Computed values

rhombohedral Cd1 Pb3 S4(11-20) slab (#166), d_slab = 10.2 Å / DFT (PBE) / electron affinity 4.02 eV
tetragonal Ga1 Si1 Th1 (#119), neutral Th vacancy defect (VTh) (next to 4 Ga and 8 Si), vs. pure elements, 30 atoms/cell / r2SCAN+D3(BJ) (remark: doubtful: it includes the strain energy of another functional's geometry) / formation energy 3.66 eV
orthorhombic C1 Ge1 Si1 Sn1 (#31) / r2SCAN meta-GGA / unit-cell parameter a 3.110 Å / lattice constant b 8.652 Å / unit-cell parameter c 5.032 Å / D_calc 5.678 g/cm3 / mean nearest-neighbour distance 2.144 Å / mean shortest distance from Ge to any other atom 2.477 Å
rhombohedral ordered PbS0.5Se0.5(11-20) slab (#166), d_slab = 6.4 Å / revPBE / electron work function 4.16 eV
bcc indium(111) slab, d_slab = 7.7 Å / DFT (PBE) / electron work function 3.83 eV [measured: In (phase not stated): work function 4.12 eV (polycrystal or average over low-index faces)]
TiPtSi2 (Pmn21), (100) surface, 4.0 Å film / DFT (PBE) / mean nearest-neighbour distance 2.463 Å / separation of the film's two opposite outermost atomic planes 2.296 Å / shortest interatomic distance d_min 2.425 Å
C54 titanium digermanide(100) slab (#70), d_slab = 8.7 Å / DFT-LDA / electron work function 4.25 eV
rhombohedral Al1 In3 N1 Sb3 (#160), Si substitutional on N (SiN), +1.2% biaxial strain in the (0001) plane (indexed on the ordered cell), 1 in 4 / RPBE (remark: doubtful: it includes the strain energy of another functional's geometry) / substitution energy -0.03 eV
Sr2VO4, (001) film, about 13 Å thick / HSE06 hybrid DFT / computed electronic band gap 0.00 eV
orthorhombic ordered TaAs0.5P0.5 (#44), Si substitutional on P (SiP), 1-in-9 replacement / DFT (PBE) (remark: doubtful: the average over energy may be far from the value at the Fermi level itself, and can even change the other way) / DOS near EF (about ±0.4 eV) 0.226 states/eV per atom
hexagonal indium monosulfide (InS) (#194), two-dimensional structure, number of layers: 2 / r2SCAN+rVV10 / valence band maximum below the vacuum level 6.37 eV
rhombohedral chromium silicon telluride (CrSiTe3) (#148), two-dimensional structure, 1L / DFT-LDA (remark: doubtful: it includes the strain energy of another functional's geometry) / E_form -0.05 eV atom⁻¹